4H-SiC (P63mc), Ca on Si's site, 4H polytype, charge -1, spin 1/2, on the quasi-cubic site of Si, about Cs symmetry, nucleus: C with 4 Si at 1.87 to 1.90 Å, 2.73 Å from the atom with the most spin, mean of 2 alike by HSE06 -> principal ¹³C hyperfine value (smallest in size) 10.0 MHz, principal ¹³C hyperfine value (middle in size) 10.2 MHz, principal ¹³C hyperfine value (largest in size) 29.2 MHz, core-polarization part of the isotropic ¹³C hyperfine coupling -6.61 MHz
cubic diamond (carbon), B–S complex (B_C–S_C), charge 0, spin 1/2, about Cs symmetry, nucleus: C with 3 C at 1.51 to 1.54 Å and 1 S at 1.76 Å, 1.76 Å from the atom with the most spin by HSE06 -> principal ¹³C hyperfine value (smallest in size) 109 MHz, principal ¹³C hyperfine value (middle in size) 109 MHz, principal ¹³C hyperfine value (largest in size) 128 MHz, core-polarization part of the isotropic ¹³C hyperfine coupling -4.63 MHz